DFT results

## bare Mo(110) versus amorphous SiO2 with 4.1 OH per nm², initial uptake of bis(tert-butylimido)bis(dimethylamido)molybdenum after the inhibitor aniline (100 Pa; a full layer wherever it stays), precursor at 10 Pa
transition-state theory on r²SCAN+rVV10 (no better than guessing on published processes) results
remark: this method missed its lab check on sticking probabilities; first steps on ideal surfaces, not a film's selectivity; one patch of a glass that a learned potential made; the slab has a lower form; this approach missed its lab check on selectivity; uptake on Mo(110) is rough; uptake on SiO2 may be too high
log10 of the uptake rate on Mo(110) over that on SiO2 (150 °C): -17.4
log10 of the uptake rate on Mo(110) over that on SiO2 (250 °C): -16.1
log10 of the uptake rate on Mo(110) over that on SiO2 (350 °C): -15.1